Calculated properties

V7Fe (I4/mmm); r2SCAN; compression modulus: 157 GPa
orthorhombic Nb5Cr (Cmmm); r2SCAN; compression modulus: 151 GPa